Calculated properties

Formula; Symmetry; Functional; Mean electron effective mass [m_e]
ZnSn2CdO4; P4mm, No. 99; DFT (PBE); 0.24